Hf solute at the Σ9(221)[1$\bar{1}$0] STGB in bcc Mo, solute on the Mo site 2.3 Å away from the interface plane, boundary area of 0.89 nm² per solute atom by DFT (r2SCAN) (remark: this method missed its lab check) → segregation energy ΔE$_{seg}$ from a bulk Mo substitutional site (negative if bound) -0.21 eV